Simulation summary

crystal	space group	theory	remark	energy of mixing from BaCuSb and SrCuSb in the P63/mmc structure [meV/atom]
monoclinic BaSr₃Cu₄Sb₄	#12	r²SCAN+SOC	doubtful: it includes the strain energy of another functional's geometry	4.845